Calculations on Lu₂MoO₆ (lutetium molybdenum oxide) in I4̄2m, no. 121 with PBEsol yield a bulk modulus K of 141 GPa.
Calculations on Sr₄PbTeSe₄ in I4/m, no. 87 with r2SCAN+rVV10 yield a formation energy of -1.97 eV atom⁻¹.
With PET-OMat-S (machine-learned potential), we obtain for Rb₂MnCl₄Br₂ in I4/mmm, no. 139 a stiffness matrix element C44 of 5.49 GPa, a VRH Poisson's ratio of 0.299, an aggregate compressional wave velocity V_P of 2.343 km s⁻¹, a speed of sound (shear waves, polycrystal) of 1.255 km s⁻¹ and an elastic Debye temperature θ_D of 133.2 K.
Calculations on Nb4C3 in C2/m with PBEsol yield a density of states within about 0.2 eV of the Fermi energy of 0.404 states/eV per atom.
Calculations on ordered Sc₀.₂In₀.₈N in I4̄m2, no. 119 with PBEsol yield a formation energy of -0.33 eV atom⁻¹.
With r2SCAN, we obtain for V₆B₃C in Amm2, no. 38 (in the unit cell of Mo₆B₃C) (remark: without LO-TO splitting) a highest Γ-point phonon frequency of 609 cm^-1.
Calculations on ZrTi2S5Se in P3m1 with LDA yield a density of states within about 0.2 eV of the Fermi energy of 0.187 states/eV per atom.
With PBEsol, we obtain for ordered Sn₀.₇₅Ge₀.₂₅Se in Cm, no. 8 (1 GPa) (remark: doubtful) a mean electronic dielectric constant ε_∞ of 13.02 and a long-wavelength index of refraction (isotropic average) of 3.608.
Calculations on CaZrO₃ (calcium zirconium oxide) in Cmcm, no. 63 with PBEsol yield an elastic Debye temperature θ_D of 541.6 K.
With HSE06, we obtain for PtAu3 in P4/mmm a computed electronic band gap of 0.00 eV.
With PBEsol, we obtain for ordered W₁.₅Mo₀.₅CSi in P3m1, no. 156 a mass per unit volume of 11.93 g/cc, a ⟨d_NN⟩ of 2.245 Å, an a-axis lattice constant of 3.087 Å, a c lattice constant of 12.27 Å and a ⟨d_NN⟩ (Mo site, 3-fold coordination) of 2.121 Å.
With HSE06, we obtain for ordered Cs₀.₅Rb₀.₅NaTiO₃ in Amm2, no. 38 (ε_[100] = +1.2%, uniaxial) a computed electronic band gap of 5.23 eV.